Computed values

1. h-BN [P6_3/mmc], antisite B on the N sublattice complexed with Al substituting for B: HSE06 (remark: Al_B–B_N(+3) may not be converged) magnetic moment (q = +3) 1 μB